Simulation summary

compound	space group	method	result	experiment
Si(NH3)2F4	P21/c	r²SCAN+rVV10	∂Eg/∂p 146 meV/GPa; calculated band-gap deformation potential dE_g/d ln V -1.54 eV; calculated V(∂Eg^dir/∂V) -1.54 eV; bulk modulus (K) 10.5 GPa	-
AgRhS2	R3m	r²SCAN	∂Eg/∂p 18.3 meV/GPa; calculated band-gap deformation potential dE_g/d ln V -1.83 eV; calculated V(∂Eg^dir/∂V) -1.34 eV; bulk modulus (K) 100 GPa	-
C6H2CaO4S	Pbcm	r²SCAN+rVV10	∂Eg/∂p -51.6 meV/GPa; calculated band-gap deformation potential dE_g/d ln V 2.33 eV; calculated V(∂Eg^dir/∂V) 1.78 eV; bulk modulus (K) 45.2 GPa	-
Na2Yb(CO3)2F	C2/c	r²SCAN	∂Eg/∂p 8.7 meV/GPa; calculated band-gap deformation potential dE_g/d ln V -0.36 eV; calculated V(∂Eg^dir/∂V) -0.34 eV; logarithmic derivative of the magnetic moment with respect to volume 0.01; bulk modulus (K) 41.8 GPa	-
FePtGaO6	P-31c	r²SCAN+U	∂Eg/∂p -2.5 meV/GPa; calculated band-gap deformation potential dE_g/d ln V 0.45 eV; calculated V(∂Eg^dir/∂V) 1.20 eV; logarithmic derivative of the magnetic moment with respect to volume 0.52; bulk modulus (K) 178 GPa	-
Sr2CaTeO6	P21/c	r²SCAN	∂Eg/∂p 71.2 meV/GPa; calculated band-gap deformation potential dE_g/d ln V -8.61 eV; calculated V(∂Eg^dir/∂V) -8.54 eV; bulk modulus (K) 121 GPa	-
Ba3In2MoO9	Immm	r²SCAN	∂Eg/∂p -11.7 meV/GPa; calculated band-gap deformation potential dE_g/d ln V 1.63 eV; calculated V(∂Eg^dir/∂V) 1.58 eV; bulk modulus (K) 140 GPa	-
ZnGa2O4 (zinc gallate)	Imma	r²SCAN	∂Eg/∂p 29.1 meV/GPa; calculated band-gap deformation potential dE_g/d ln V -5.98 eV; calculated V(∂Eg^dir/∂V) -5.98 eV; bulk modulus (K) 206 GPa	ZnGa2O4 (spinel, Fd-3m): bulk modulus = 233 GPa
Cr2F5	C2/c	r²SCAN+U	∂Eg/∂p -16.1 meV/GPa; calculated band-gap deformation potential dE_g/d ln V 0.70 eV; calculated V(∂Eg^dir/∂V) 0.64 eV; logarithmic derivative of the magnetic moment with respect to volume 0.02; bulk modulus (K) 43.5 GPa	-
BiNiO4	I41md	r²SCAN+U	∂Eg/∂p -22.2 meV/GPa; calculated band-gap deformation potential dE_g/d ln V 3.07 eV; calculated V(∂Eg^dir/∂V) 3.07 eV; logarithmic derivative of the magnetic moment with respect to volume 0.75; bulk modulus (K) 138 GPa	-
AgAl(SO4)2	C2/m	r²SCAN	∂Eg/∂p 92.6 meV/GPa; calculated band-gap deformation potential dE_g/d ln V -3.31 eV; bulk modulus (K) 35.8 GPa	-
CaCuScS3	P21/m	r²SCAN	∂Eg/∂p -15.9 meV/GPa; calculated band-gap deformation potential dE_g/d ln V 1.08 eV; calculated V(∂Eg^dir/∂V) 0.89 eV; bulk modulus (K) 67.8 GPa	-